Simulation summary

According to DFT-r2SCAN, Rb₂SnTeO₆ in P1̄, triclinic has a self-trapping energy EST of a hole of 1.18 eV and a depth of the hole polaron level of 2.64 eV.

At the DFT-r2SCAN level, Cs₂PtF₆ in P3̄m1, trigonal shows a self-trapping energy EST of a hole of 0.93 eV and a depth of the hole polaron level of 1.99 eV.

At the DFT-r2SCAN level, NaScHfO₄ in Pnma, orthorhombic shows a self-trapping energy EST of a hole of 0.81 eV and a depth of the hole polaron level of 2.27 eV.

According to r²SCAN+rVV10, rock-salt RbCl has a self-trapping energy EST of a hole of 0.85 eV, a depth of the hole polaron level of 2.87 eV and a self-trapped hole (STH) migration energy of 0.27 eV.

At the r²SCAN+rVV10 level, ordered Mg₀.₅Zn₀.₅O in P4/mmm, tetragonal (remark: no self-trapped carrier was found) shows a self-trapping energy EST of a hole of 0.00 eV.

According to r²SCAN+rVV10, CsSbF₆ in R3̄, rhombohedral has a self-trapping energy EST of a hole of 1.45 eV and a depth of the hole polaron level of 4.20 eV.

According to DFT-r2SCAN, TlZnP₃O₉ in P6̄c2, hexagonal has a self-trapping energy EST of a hole of 0.81 eV and a depth of the hole polaron level of 2.10 eV.

According to DFT-r2SCAN, Li4BrCl3 in Pm-3m has a self-trapping energy EST of a hole of 0.94 eV and a depth of the hole polaron level of 2.74 eV.

At the r²SCAN+rVV10 level, TlTeF₅ in P2₁/m, monoclinic shows a self-trapping energy EST of a hole of 1.17 eV and a depth of the hole polaron level of 2.91 eV.